Relaxed structures from a DFT study of these cases:
- a Zn vacancy with added 2 H near the interface of amorphous Al2O3 on ZnO(11-20)
- a Zn vacancy near the interface of amorphous Al2O3 on ZnO(11-20)

They can include metastable forms and reference structures, such as a clean host or a free molecule. Learned potentials proposed many of the starting structures, and made any amorphous part.

A periodic cell (Al50H2O139Zn63, charge +1, net moment 1 μB), relaxed in HSE06:
254
Lattice="11.2082 0 0 0 10.4233 0 0 0 24.4161" pbc="T T T"
Zn 7.54 2.697 0.226
O 3.958 7.157 0.493
O 9.688 1.732 0.562
Zn 3.846 5.15 0.589
O 7.565 10.035 0.575
Zn 9.561 10.199 0.566
O 1.873 4.619 0.729
O 7.566 4.593 0.705
O 3.789 2.075 0.815
Zn 1.867 2.612 0.758
O 9.482 7.279 0.811
Zn 2.004 7.908 0.752
Zn 7.64 7.919 0.796
O 2.014 9.804 0.814
Zn 3.758 0.065 0.897
Zn 9.321 5.244 0.9
O 6.718 2.081 2.19
Zn 10.351 2.525 2.236
Zn 6.643 5.202 2.243
Zn 4.832 7.81 2.245
Zn 6.73 0.129 2.279
O 4.729 4.653 2.277
O 6.688 7.206 2.341
O 4.873 9.802 2.33
O 10.387 9.776 2.332
Zn 1.039 10.407 2.339
O 1.046 1.975 2.369
Zn 4.876 2.682 2.371
O 10.408 4.527 2.356
Zn 1.039 5.228 2.441
O 1.128 7.184 2.418
Zn 10.481 7.819 2.407
Zn 7.613 2.632 3.84
O 3.906 1.983 3.942
O 9.476 1.973 3.915
O 7.583 4.607 3.921
Zn 3.871 5.243 3.939
O 3.915 7.224 3.912
O 7.607 9.804 3.898
Zn 3.909 10.418 3.943
Zn 9.477 10.417 3.941
Zn 2.025 2.585 3.962
O 2.02 4.569 3.995
Zn 9.46 5.178 3.974
O 9.489 7.164 3.986
Zn 2.045 7.847 4.007
Zn 7.62 7.816 3.953
O 2.031 9.819 3.987
Zn 6.705 0.003 5.528
O 6.704 1.982 5.507
Zn 10.422 2.581 5.529
Zn 6.686 5.214 5.539
O 1.089 1.969 5.591
Zn 4.841 2.625 5.551
O 4.806 4.608 5.566
O 10.424 4.562 5.586
Zn 1.08 5.199 5.604
O 1.103 7.183 5.623
O 6.697 7.194 5.591
Zn 4.832 7.811 5.56
Zn 10.431 7.793 5.587
O 4.833 9.793 5.581
O 10.42 9.777 5.575
Zn 1.075 10.414 5.58
Zn 3.855 0.032 7.122
Zn 7.643 2.589 7.121
O 9.508 1.94 7.173
O 3.906 1.988 7.171
Zn 2.032 2.61 7.19
O 2.026 4.586 7.226
O 7.628 4.568 7.156
Zn 3.893 5.21 7.2
Zn 9.505 5.17 7.214
O 3.917 7.21 7.229
O 9.506 7.154 7.216
Zn 2.029 7.79 7.24
Zn 7.636 7.781 7.206
O 2.022 9.776 7.217
O 7.631 9.763 7.158
Zn 9.504 10.384 7.204
Zn 1.04 0.005 8.77
O 6.731 1.943 8.763
O 1.115 1.96 8.827
Zn 10.441 2.546 8.788
Zn 4.847 2.58 8.81
O 10.439 4.524 8.839
O 4.818 4.579 8.831
Zn 6.691 5.178 8.76
Zn 10.45 7.752 8.82
O 4.853 9.827 8.804
Zn 6.809 10.411 8.79
Zn 1.102 5.145 8.868
O 1.126 7.148 8.893
O 6.694 7.173 8.858
Zn 4.827 7.763 8.869
O 10.419 9.736 8.858
H 4.489 10.367 9.527
O 7.632 4.52 10.339
O 3.968 1.849 10.363
O 9.532 1.83 10.406
Zn 2.159 2.52 10.409
Zn 7.682 2.547 10.361
O 9.521 7.08 10.421
O 7.631 9.672 10.402
O 2.042 4.537 10.486
Zn 9.508 5.087 10.485
Zn 3.919 5.15 10.485
O 3.966 7.181 10.523
Zn 2.083 7.704 10.493
Zn 7.648 7.691 10.49
O 1.888 9.719 10.45
Zn 9.518 10.262 10.544
H 2.732 10.163 10.606
O 6.785 1.836 12.025
Zn 4.825 2.354 12.024
Zn 10.554 2.394 11.965
Zn 6.765 5.057 12.039
O 1.229 1.799 12.059
O 10.493 4.356 12.078
O 4.875 4.474 12.109
Zn 10.418 7.578 12.086
Zn 6.792 10.254 12.073
Zn 1.124 5.083 12.196
O 1.17 7.133 12.215
Zn 4.864 7.774 12.211
O 10.399 9.562 12.23
O 6.723 7.057 12.267
Zn 1.021 10.266 12.307
O 4.993 9.71 12.515
O 8.006 4.114 13.146
O 9.205 6.502 13.235
O 2.533 9.377 13.181
O 7.955 9.294 13.326
O 9.306 1.522 13.41
O 3.626 1.631 13.406
Al 7.753 2.43 13.415
O 2.434 4.193 13.381
O 3.701 6.747 13.433
Al 2.091 2.453 13.566
Al 3.994 4.991 13.618
Al 7.833 7.549 13.618
Al 2.231 7.705 13.564
Al 9.652 4.808 13.666
Al 9.555 9.917 13.949
Al 3.784 10.391 13.953
O 0.578 2.854 14.356
O 0.204 5.523 14.361
O 11.145 0.237 14.564
O 5.346 9.976 14.666
O 6.771 1.942 14.783
Al 10.391 1.937 14.835
O 4.909 4.179 14.868
O 9.905 8.32 14.877
O 9.525 3.672 15.086
O 1.341 8.078 15.09
Al 11.114 7.04 15.168
Al 1.295 4.312 15.323
Al 6.829 0.233 15.374
O 7.492 7.296 15.353
O 8.595 0.006 15.534
O 2.606 0.243 15.545
O 2.753 5.499 15.713
Al 1.032 9.815 15.669
O 2.483 2.95 15.877
Al 6.161 3.18 15.93
O 6.877 4.815 16.249
Al 3.78 4.099 16.286
O 4.966 7.664 16.322
Al 8.944 7.729 16.318
Al 6.287 6.471 16.448
O 10.203 1.796 16.599
O 10.289 6.612 16.654
Al 3.193 1.484 16.828
Al 9.997 3.546 16.79
O 4.682 2.619 16.902
O 0.366 4.358 16.88
Al 3.452 6.697 16.98
O 6.359 0.025 17.05
Al 9.507 0.173 17.093
O 11.168 9.732 17.182
O 7.297 2.699 17.317
O 4.582 5.34 17.463
Al 5.037 9.076 17.616
O 1.744 6.797 17.716
O 8.762 8.792 17.686
O 3.921 0.009 17.789
Al 7.449 4.508 17.896
Al 0.202 5.887 17.989
O 7.25 6.584 17.97
O 9.207 4.393 18.145
Al 7.053 1.223 18.211
O 2.162 1.556 18.387
O 3.898 7.85 18.41
O 8.709 0.725 18.606
O 2.812 4.119 18.848
Al 11.131 9.011 18.842
Al 7.615 8.082 18.864
Al 4.529 4.477 19.04
Al 1.354 3.02 19.084
O 10.713 7.291 19.117
Al 2.376 7.631 19.14
O 6.16 9.083 19.122
Al 2.854 0.111 19.167
O 6.283 4.136 19.212
O 10.893 2.371 19.349
O 1.657 9.223 19.288
O 0.422 4.728 19.403
Al 9.997 3.929 19.737
O 6.317 1.449 19.893
Al 9.715 1.247 20.076
O 10.417 9.935 20.17
O 8.672 2.758 20.298
Al 5.749 10.237 20.428
Al 6.999 3.107 20.503
O 2.195 6.619 20.475
O 8.173 7.717 20.482
Al 9.816 6.948 20.635
O 3.944 10.291 20.618
Al 2.332 4.784 20.655
O 4.204 4.72 20.771
O 1.801 3.01 20.851
O 9.498 5.218 20.884
O 6.893 4.354 21.783
O 11.052 7.625 21.751
O 6.659 9.631 21.813
Al 10.902 9.908 21.938
O 1.407 0.138 22.004
O 10.164 1.156 21.95
Al 5.305 5.057 22.088
O 5.479 6.816 22.128
Al 1.623 7.081 22.124
Al 7.117 7.763 22.095
Al 1.669 1.94 22.185
O 1.838 5.257 22.346
Al 3.164 10.092 22.305
Al 8.673 4.926 22.476
O 2.958 8.255 22.503
O 3.325 1.549 22.693
O 8.498 6.77 22.755
O 8.812 3.292 23.088
Al 10.14 2.251 23.348
Al 4.597 7.904 23.382
O 10.184 9.211 23.42
O 0.697 2.724 23.476
O 4.645 4.147 23.482
Al 10.241 7.354 23.53
O 4.534 9.79 23.547
O 6.14 1.552 23.612
Al 4.571 2.372 23.646
O 10.323 5.314 23.574
Al 6.377 10.142 23.581
Al 0.861 5.096 23.757
O 6.407 8.231 23.777
O 0.895 6.984 23.89

A periodic cell (Al50H2O139Zn63), relaxed in HSE06:
254
Lattice="11.2082 0 0 0 10.4233 0 0 0 24.4161" pbc="T T T"
Zn 7.536 2.705 0.248
O 3.945 7.169 0.498
O 9.649 1.747 0.568
Zn 3.833 5.164 0.607
O 7.549 10.051 0.583
Zn 9.542 10.212 0.579
O 1.858 4.638 0.736
O 7.552 4.614 0.693
O 3.776 2.088 0.826
Zn 1.854 2.628 0.769
O 9.467 7.299 0.815
Zn 1.998 7.928 0.768
Zn 7.623 7.938 0.809
O 2 9.826 0.797
Zn 3.745 0.08 0.927
Zn 9.306 5.263 0.91
O 6.712 2.087 2.187
Zn 10.338 2.529 2.243
Zn 6.636 5.202 2.249
Zn 6.719 0.133 2.299
O 10.396 4.532 2.348
O 4.724 4.653 2.276
O 6.68 7.206 2.341
Zn 4.826 7.814 2.259
O 4.865 9.804 2.337
O 10.378 9.783 2.329
Zn 1.031 10.411 2.342
O 1.03 1.979 2.368
Zn 4.87 2.684 2.387
O 1.117 7.188 2.413
Zn 10.471 7.827 2.417
Zn 1.025 5.234 2.457
O 3.897 1.967 3.936
O 9.467 1.964 3.911
Zn 7.603 2.621 3.855
O 7.578 4.596 3.912
O 3.906 7.207 3.901
O 7.606 9.792 3.894
Zn 2.021 2.573 3.964
O 2.014 4.556 3.987
Zn 3.869 5.228 3.951
Zn 9.45 5.171 3.982
O 9.483 7.155 3.982
Zn 2.041 7.835 4.013
Zn 7.612 7.805 3.965
O 2.023 9.805 3.968
Zn 3.902 10.403 3.978
Zn 9.473 10.408 3.957
O 6.701 1.947 5.498
Zn 10.42 2.56 5.53
O 4.806 4.551 5.542
Zn 6.674 5.18 5.547
Zn 6.698 10.387 5.55
O 1.084 1.945 5.576
Zn 4.831 2.565 5.572
O 10.422 4.541 5.573
Zn 1.079 5.173 5.61
O 1.092 7.155 5.606
O 6.693 7.161 5.585
Zn 4.828 7.795 5.562
Zn 10.427 7.779 5.592
O 4.828 9.768 5.579
O 10.429 9.761 5.569
Zn 1.093 10.39 5.588
Zn 7.632 2.532 7.132
O 7.633 4.514 7.136
O 7.651 9.732 7.147
O 3.905 1.911 7.174
O 9.507 1.91 7.157
Zn 2.051 2.55 7.178
O 2.019 4.529 7.212
Zn 9.491 5.144 7.204
Zn 3.896 5.15 7.19
O 3.9 7.126 7.169
O 9.502 7.126 7.206
Zn 2.045 7.761 7.219
Zn 7.626 7.759 7.214
O 2.042 9.739 7.192
Zn 9.504 10.353 7.216
Zn 3.939 10.345 7.273
O 1.102 1.915 8.801
O 6.733 1.872 8.758
Zn 4.858 2.488 8.806
Zn 10.434 2.521 8.767
O 4.847 4.507 8.772
O 10.429 4.497 8.821
Zn 1.087 5.132 8.834
Zn 6.698 5.123 8.754
Zn 4.842 7.731 8.81
Zn 10.444 7.735 8.81
O 4.871 9.666 8.816
O 10.463 9.714 8.843
Zn 6.695 10.303 8.796
Zn 1.09 10.377 8.758
O 1.109 7.124 8.853
O 6.732 7.096 8.854
O 7.65 4.461 10.333
O 9.529 1.824 10.388
O 3.944 2.186 10.443
Zn 7.656 2.481 10.354
Zn 2.096 2.56 10.356
Zn 3.922 4.967 10.444
O 3.937 6.981 10.408
O 9.553 7.061 10.433
Zn 2.116 7.615 10.44
O 1.982 9.657 10.42
O 7.72 9.662 10.36
O 1.972 4.569 10.484
Zn 9.512 5.069 10.473
Zn 7.669 7.704 10.46
H 2.888 9.996 10.461
Zn 9.557 10.256 10.522
H 4.912 9.675 10.598
O 5.019 9.555 11.567
Zn 10.518 2.397 11.938
O 1.191 1.799 12.002
Zn 6.785 5.047 12.011
Zn 4.86 7.672 12.02
O 6.784 1.807 12.061
Zn 4.845 2.37 12.102
O 10.507 4.359 12.083
O 4.907 4.495 12.144
Zn 10.443 7.624 12.078
Zn 6.768 10.207 12.051
Zn 1.123 5.154 12.202
O 6.746 7.036 12.248
O 1.216 7.203 12.241
O 10.491 9.607 12.217
Zn 1.156 10.242 12.215
O 8.022 4.12 13.143
O 9.241 6.526 13.248
O 8.016 9.281 13.238
O 2.663 9.451 13.238
O 9.318 1.534 13.424
Al 7.757 2.439 13.426
Al 2.05 2.51 13.417
O 2.45 4.231 13.355
O 3.76 6.792 13.42
O 3.575 1.673 13.46
Al 4.009 5.027 13.62
Al 7.844 7.558 13.576
Al 2.31 7.775 13.571
Al 9.662 4.827 13.652
Al 9.576 9.961 13.909
Al 3.715 0.089 14.202
O 0.64 2.86 14.382
O 0.228 5.534 14.358
O 5.369 10.1 14.469
O 11.142 0.281 14.598
O 6.793 2.001 14.82
Al 10.42 1.972 14.836
O 9.971 8.377 14.837
O 4.887 4.192 14.891
O 9.55 3.695 15.069
Al 11.149 7.066 15.137
O 1.379 8.123 15.092
O 7.527 7.355 15.336
Al 6.748 0.261 15.352
Al 1.297 4.326 15.36
O 8.538 10.394 15.517
O 2.58 0.286 15.671
O 2.758 5.547 15.697
Al 0.998 9.841 15.698
Al 6.155 3.228 15.943
O 2.439 3.029 16.075
Al 3.776 4.146 16.314
O 6.852 4.875 16.255
O 4.978 7.712 16.337
Al 8.99 7.842 16.259
Al 6.327 6.553 16.428
O 10.15 1.826 16.594
O 10.3 6.689 16.63
Al 9.949 3.58 16.79
Al 3.169 1.565 16.942
O 4.688 2.66 16.941
O 0.309 4.407 16.878
Al 3.442 6.736 16.98
O 6.328 0.068 17.052
Al 9.453 0.207 17.077
O 11.126 9.764 17.194
O 7.287 2.764 17.341
O 4.526 5.369 17.506
Al 5.024 9.13 17.636
O 1.726 6.808 17.721
O 8.74 8.813 17.686
O 3.925 0.073 17.864
Al 7.41 4.584 17.916
Al 0.166 5.918 17.98
O 7.202 6.602 18.002
O 9.174 4.447 18.148
Al 7.018 1.272 18.206
O 3.857 7.909 18.399
O 2.137 1.579 18.485
O 8.672 0.755 18.603
Al 11.094 9.039 18.846
O 2.781 4.144 18.923
Al 7.6 8.104 18.865
Al 1.318 3.058 19.13
Al 4.5 4.505 19.071
O 10.684 7.317 19.12
Al 2.344 7.646 19.141
O 6.146 9.109 19.134
Al 2.83 0.119 19.221
O 6.255 4.176 19.235
O 1.622 9.238 19.301
O 10.858 2.401 19.35
O 0.38 4.759 19.4
Al 9.964 3.962 19.734
O 6.29 1.48 19.901
Al 9.683 1.275 20.075
O 10.383 9.962 20.175
O 8.645 2.786 20.301
Al 5.734 10.264 20.438
Al 6.974 3.137 20.511
O 2.184 6.643 20.488
O 8.156 7.744 20.487
Al 9.797 6.97 20.642
Al 2.329 4.808 20.694
O 3.931 10.298 20.656
O 4.194 4.74 20.809
O 1.741 3.054 20.901
O 9.471 5.243 20.892
O 6.882 4.377 21.8
O 11.036 7.65 21.754
O 6.646 9.656 21.822
Al 10.878 9.933 21.94
O 1.389 0.153 22.007
O 10.144 1.18 21.952
Al 5.299 5.079 22.117
O 5.467 6.838 22.139
Al 1.607 7.113 22.134
Al 7.103 7.789 22.101
Al 1.643 1.953 22.209
Al 3.147 10.111 22.335
O 1.832 5.295 22.374
Al 8.658 4.947 22.49
O 2.944 8.276 22.52
O 3.304 1.568 22.707
O 8.485 6.796 22.759
O 8.803 3.313 23.093
Al 10.121 2.264 23.359
Al 4.585 7.924 23.395
O 10.158 9.236 23.419
O 0.675 2.713 23.506
O 4.635 4.162 23.5
Al 10.219 7.381 23.536
O 6.126 1.571 23.614
O 10.31 5.34 23.579
O 4.522 9.808 23.566
Al 6.362 10.162 23.593
Al 4.557 2.387 23.66
Al 0.847 5.146 23.78
O 6.395 8.251 23.783
O 0.873 7.023 23.9
